{"compound": "reaction B2* → 2 B* on Ru/Si-terminated CsCl-type RuSi(110)", "method": "RPBE//rev-vdW-DF2", "remark": "not checked against measurements", "surface reaction energy ΔE, each adsorbate in its own cell [eV]": 0.57}
{"compound": "reaction Pt(CH3)3(Cp)* + H* → Pt(CH3)2(Cp)* + CH4* on Si-terminated PtSi(011) (axes b < a < c)", "method": "r²SCAN+rVV10//rev-vdW-DF2", "remark": "this method puts whole depositions too far uphill", "surface reaction energy ΔE, each adsorbate in its own cell [eV]": -1.98}
{"compound": "reaction Ta((CH3)3CN)(N(CH3)2)3* + H* → Ta((CH3)3CN)(N(CH3)2)2* + HN(CH3)2* on Si-terminated TaSi2(10-12)", "method": "RPBE//rev-vdW-DF2", "remark": "this method puts whole depositions too far uphill", "surface reaction energy ΔE, each adsorbate in its own cell [eV]": -0.95}
{"compound": "reaction tmm* → CH2C(CH)CH2* + H* on Al-terminated θ-CuAl2(001)", "system": "tmm: trimethylenemethane", "method": "r²SCAN+rVV10//rev-vdW-DF2", "remark": "not checked against measurements; the surface itself rearranges", "surface reaction energy ΔE, each adsorbate in its own cell [eV]": 0.96}
{"compound": "reaction Rh(cod)* + O* → Rh* + cyclo[CH(O)CH2CH2CHCHCH2CH2CH]* on Rh(211)", "system": "cod: 1,5-cyclooctadiene", "method": "rev-vdW-DF2", "remark": "this method puts whole depositions too far uphill", "surface reaction energy ΔE, each adsorbate in its own cell [eV]": 0.94}
{"compound": "CH3NH* fragmentation step giving CH3* + NH* on a CoSi(100) slab with an Co/Si mixed termination", "method": "optB88-vdW//rev-vdW-DF2", "remark": "not checked against measurements", "surface reaction energy ΔE, each adsorbate in its own cell [eV]": 0.15}
{"compound": "clean C54-TiSi2(001)", "system": "reaction Ru(EtCp)(NC4H4) → Ru(EtCp)* + NC4H4* (Ru(EtCp)(NC4H4) = (ethylcyclopentadienyl)(pyrrolyl)ruthenium), cell footprint 1.57 nm²", "method": "r²SCAN+rVV10", "remark": "not checked against measurements; the slab has a lower form", "reaction energy before product desorption, relative to the separated reactants [eV]": -4.13}
{"compound": "elementary step SiHCl* + * → SiCl* + H* on Ni(111)", "method": "rev-vdW-DF2", "remark": "not checked against measurements", "surface reaction energy ΔE, each adsorbate in its own cell [eV]": -0.69}
{"compound": "the reaction CHCHO* → HCO* + CH* on Cu(111)", "method": "optB88-vdW//rev-vdW-DF2", "remark": "not checked against measurements", "surface reaction energy ΔE, each adsorbate in its own cell [eV]": 1.79}
{"compound": "amorphous Si3N4 with 4.3 NH2 and 4.3 NH per nm²", "system": "reaction N-H* + HBpin → N-B(pin)* + H2 (HBpin = pinacolborane), 1.16 nm² cell", "method": "ωB97M-V//r²SCAN+rVV10", "remark": "not checked against measurements; its edge-sharing tetrahedra may be unusually reactive; one patch of a glass that a learned potential made; the slab has a lower form", "reaction energy before product desorption, relative to the separated reactants [eV]": -1.24, "net reaction energy with reactants and products at infinite separation [eV]": -1.16, "reaction energy between isolated reactants and isolated products, surface annealed [eV]": -1.26, "gaseous product desorption energy [eV]": 0.07}
{"compound": "reaction MoH(Cp)* → MoH* + (Cp)* on Si-terminated hexagonal MoSi2(10-11)", "method": "rev-vdW-DF2", "remark": "this method puts whole depositions too far uphill", "surface reaction energy ΔE, each adsorbate in its own cell [eV]": 2.40}
{"compound": "adsorbate-free Ge-terminated Si(001) surface with 2×1 periodicity", "system": "reaction Al (second layer) + Ge (top layer) → Al (top layer) + Ge (second layer) (direct exchange between the top two layers; the two bonded atoms swap places directly, with no adatom or vacancy to help), cell cross-section 2.36 nm² parallel to the surface", "method": "HSE06-D3(BJ)//r²SCAN+rVV10", "remark": "not checked against measurements; its electronic state is in doubt", "reaction energy (ΔE_rxn) [eV]": -0.31}
{"compound": "elementary step CH2NH2* + * → CH2NH* + H* on Mo(111)", "method": "optB88-vdW//rev-vdW-DF2", "remark": "not checked against measurements", "surface reaction energy ΔE, each adsorbate in its own cell [eV]": -0.59}
{"compound": "the reaction CH3CH* → CH3* + CH* on Al-terminated RuAl(100)", "method": "optB88-vdW//rev-vdW-DF2", "remark": "not checked against measurements", "surface reaction energy ΔE, each adsorbate in its own cell [eV]": 0.16}
{"compound": "W(110): H2* → 2 H*", "method": "optB88-vdW//rev-vdW-DF2", "remark": "not checked against measurements", "surface reaction energy ΔE, each adsorbate in its own cell [eV]": -1.00}
{"compound": "elementary step cyclo[CCHCH2CH(O)CHCH]* + O* -> cyclo[CCHCHCH(O)CHCH]* + OH* on the Ru(10-15) surface", "method": "rev-vdW-DF2", "remark": "not checked against measurements", "surface reaction energy ΔE, each adsorbate in its own cell [eV]": -0.20}
{"compound": "(110)-oriented IrO2 with a clean surface", "system": "etch step NF3(g) → F (on 1 Ir) + NF2 (on 1 Ir) (NF3 breaking its N-F bond), simulation cell with a 1.20 nm² cross-section parallel to the surface", "method": "rev-vdW-DF2//r²SCAN+rVV10", "remark": "not checked against measurements; a structure isn't fully relaxed; its electronic state is in doubt", "reaction energy relative to the separated reactants [eV]": -3.24}
{"compound": "*Al(C2H5)3Br → *Al(C2H5)3 + *Br on Al3Ta(110) (Al-terminated)", "method": "RPBE//rev-vdW-DF2", "remark": "this method puts whole depositions too far uphill", "surface reaction energy ΔE, each adsorbate in its own cell [eV]": 0.01}
{"compound": "the reaction BF2* → BF* + F* on Ir(111)", "method": "optB88-vdW//rev-vdW-DF2", "remark": "not checked against measurements", "surface reaction energy ΔE, each adsorbate in its own cell [eV]": 0.74}
{"compound": "Al(CH3CH(CH2)CH3)3* + TiI4* → Al(CH3CH(CH2)CH3)3I* + TiI3* on the Al-terminated Al3Ti(110) surface", "method": "r²SCAN+rVV10//rev-vdW-DF2", "remark": "this method puts whole depositions too far uphill; may include the slab's own magnetism", "surface reaction energy ΔE, each adsorbate in its own cell [eV]": 0.13}
{"compound": "*SiClF3 → *SiF3 + *Cl on the Ni/Si-terminated NiSi(111) facet", "method": "r²SCAN+rVV10//rev-vdW-DF2", "remark": "not checked against measurements", "surface reaction energy ΔE, each adsorbate in its own cell [eV]": -1.44}
{"compound": "AlH(CH3)2Br(ads) → AlH(CH3)Br(ads) + CH3(ads) on γ-TiAl(110) with Al termination", "method": "RPBE//rev-vdW-DF2", "remark": "this method puts whole depositions too far uphill; a bond is so stretched that an adsorbate may be little more than its pieces", "surface reaction energy ΔE, each adsorbate in its own cell [eV]": -0.28}
{"compound": "bare tetragonal W2N(001), of the β-Mo2N type", "system": "reaction aniline → C6H6N* + H* (by C-H scission, on the surface's metal atoms), cell footprint 1.46 nm²", "method": "rev-vdW-DF2//r²SCAN+rVV10", "remark": "not checked against measurements; its electronic state is in doubt; the slab has a lower form", "ΔEr for forming the adsorbed products from the non-interacting reactants, with the surface annealed [eV]": -3.28}
{"compound": "reaction Hf(N(CH3)2)N* → HfN* + N(CH3)2* on Hf/N-terminated HfN(100)", "method": "rev-vdW-DF2", "remark": "this method puts whole depositions too far uphill; the program warned about an electronic state", "surface reaction energy ΔE, each adsorbate in its own cell [eV]": 0.63}